Computed values

AlNbTiC (P-3m1), -4.5% [0001] uniaxial strain
functional: r²SCAN
lattice constant a: 3.111 Å
lattice parameter c: 26.50 Å
density ρ: 5.377 g/cm³
⟨dNN⟩: 2.301 Å
shortest bond length from C to its first coordination sphere: 2.104 Å
d_max from C to its first coordination shell: 2.191 Å

Fe2Al2As2O9 (Pbam)
functional: PBE+U
lattice constant a: 7.996 Å
cell length b: 8.258 Å
lattice parameter c: 5.815 Å

W3Ge2Si4 (Fmm2), (010)-plane biaxial strain: -1.6%
functional: r²SCAN
lattice constant a: 4.524 Å
cell length b: 13.88 Å
lattice parameter c: 7.799 Å
density ρ: 10.98 g/cm³
⟨dNN⟩: 2.577 Å
shortest bond length from Si to its first coordination sphere: 2.554 Å

MoNbS3Se (P3m1), under 6 GPa pressure
functional: r2SCAN+D3(BJ)
lattice constant a: 3.226 Å
lattice parameter c: 23.42 Å
density ρ: 5.726 g/cm³
⟨dNN⟩: 2.433 Å
shortest bond length from S to its first coordination sphere: 2.390 Å
d_max from S to its first coordination shell: 2.439 Å

NiCr4Hf3Nd6 (P6_3/mmc)
functional: GGA-PBE
lattice constant a: 9.005 Å
lattice parameter c: 9.260 Å

PtCo6Mn (P4/mmm), +2% [110] uniaxial strain
functional: GGA-PBEsol
remark: doubtful
lattice constant a: 3.566 Å
lattice parameter c: 6.981 Å
density ρ: 11.29 g/cm³
⟨dNN⟩: 2.457 Å
shortest bond length from Mn to its first coordination sphere: 2.444 Å
d_max from Mn to its first coordination shell: 2.545 Å

Cs3BrI2 (I4/mmm), (001)-plane biaxial strain: -0.75%
functional: GGA-PBEsol
lattice constant a: 5.279 Å
lattice parameter c: 22.50 Å
density ρ: 3.880 g/cm³
⟨dNN⟩: 3.682 Å
shortest bond length from Br to its first coordination sphere: 3.629 Å
d_max from Br to its first coordination shell: 3.733 Å

Sn5Ge3 (Cm), +1% uniaxial strain along [010]
functional: r²SCAN
lattice constant a: 16.27 Å
cell length b: 4.447 Å
lattice parameter c: 7.605 Å
density ρ: 5.513 g/cm³
⟨dNN⟩: 2.640 Å
shortest bond length from Sn to its first coordination sphere: 2.646 Å